Calculated properties

WC run on RhSn2 in No. 140, Zr_Rh center, on 1 of 8 sublattice sites (remark: doubtful: it includes the strain energy of another functional's geometry) finished: substitution energy = 0.5 eV
HSE06 run on Sr5Tl3 in Fmmm, Cd substituting for Tl (10-fold site), 1 in 12 finished: substitution energy = 0.4 eV
r2SCAN run on BeHgS2 in P-4m2, Al substituting for Hg, 1 in 8 finished: substitution energy = -1.0 eV
PET-OMat-S (machine-learned potential) run on rock-salt TaC in Fm-3m, Pt substituting for Ta, 1 in 16 finished: substitution energy = 4.6 eV
PBEsol run on Nb3S4 in No. 176, Te_S center (6-fold site), on 1 of 16 sublattice sites finished: substitution energy = 2.6 eV
HSE06 run on YGe in No. 62, Sb_Ge center, on 1 of 16 sublattice sites (remark: doubtful: it includes the strain energy of another functional's geometry) finished: substitution energy = 0.1 eV
PBEsol run on Be2SeTe in I-42d, Bi substituting for Te, 1 in 16 finished: substitution energy = 2.6 eV
PET-MAD-S 1.6 (machine-learned potential) run on Mg2Rh in No. 140, Li_Mg center, on 1 of 16 sublattice sites finished: substitution energy = 0.7 eV
PET-OMat-S (machine-learned potential) run on W2Ir9Pd in P4/mmm, Cu substituting for Pd, 1 in 4 finished: substitution energy = 0.0 eV
r²SCAN+rVV10 run on TiMo3Te8 in Cm, Cl substituting for Te (site 1 of 4), 1 in 16 finished: substitution energy = -1.6 eV
r2SCAN run on AgCuCdSiTe4 in No. 82, Ga_Cd center, on 1 of 5 sublattice sites (remark: doubtful) finished: substitution energy = 0.9 eV
HSE06 run on Cs4AgI3 in No. 65, Se_I center (site 2 of 2), on 1 of 12 sublattice sites (remark: doubtful: it includes the strain energy of another functional's geometry) finished: substitution energy = 2.4 eV